layered hexagonal GaN co-doped with 8.33 cat% Sr and 8.33 cat% Si, held flat, stress-free, one quasi-random Ga40Sr4Si4N48 cell by r2SCAN+rVV10 -> mean Ga charge state from Bader partitioning, positive for electron loss 1.67 e, mean Sr charge state from Bader partitioning, positive for electron loss 1.41 e, mean Si charge state from Bader partitioning, positive for electron loss 3.11 e, mean N charge state from Bader partitioning, positive for electron loss -1.77 e
W at the Σ27 (115)[1-10] symmetric tilt grain boundary in fcc Cu, substituting for Cu, 1.0 solute atoms per nm² by DFT-r2SCAN (remark: may depend on the cell's size) -> minimum W-Cu distance 2.55 Å, Bader charge on the tungsten solute 0.58 e, grain boundary expansion relative to the clean boundary, measured along the boundary normal 0.02 Å